Calculated properties

Si2CGe [P3m1] (+3% equibiaxial strain in (0001)) was studied in PBEsol, where its density of states within about 0.4 eV of the Fermi level equals 0.160 states/eV per atom.